DFT results

Within HSE06-D3(BJ)//r2SCAN+rVV10, the etch step (*N)2(*NH)Si(NH2) + HF(g) + NH3(g) → (*N)2SiF(NH2)···*NH2 + NH3(g) (HF adding across the Si-N back bond (to *NH), with NH3 as the proton's relay) on a-Si$_3$N$_4$ surface at coverages of 4.3 nm⁻² for NH$_2$ and 4.3 nm⁻² for NH (at the Si that starts bonded to N at 1.71, N at 1.71, N at 1.81 and N at 1.85 Å, 1.16 nm² cell) (remark: not checked against measurements; a proton is already shared or passed in the adsorbed state; one patch of a glass that a learned potential made; one site of one small amorphous model; the surface is metastable, as it has a lower form) is found to have a co-adsorption energy of both molecules before reaction (negative if bound) of -1.52 eV.
Within HSE06-D3(BJ)//r2SCAN+rVV10, the etch step (*O)2SiF2 + HCl(g) + H2O(g) → (*O)SiClF2 + *OH + H2O(g) (HCl breaking the Si-O back bond, with H2O as the proton's relay) on α-quartz SiO2(0001) with 9.7 geminal silanols per nm² (1.44 nm² cell) (remark: not checked against measurements; a proton is already shared or passed in the adsorbed state) is found to have a co-adsorption energy of both molecules before reaction (negative if bound) of -1.14 eV.